KSbO3 in Pnma, +1.2% biaxial strain in the (100) plane | PBE+D3 (remark: doubtful: the gap is so narrow that the bands may be crossed or inverted) | theoretical minimum direct band gap: 0.119 eV